Computed values

CsNdCdTe₃ (cesium neodymium cadmium telluride) (Cmcm, orthorhombic) was studied in G₀W₀@r²SCAN, before the exciton (remark: 4f levels left out), where its calculated G0W0 band gap without excitonic effects equals 2.84 eV.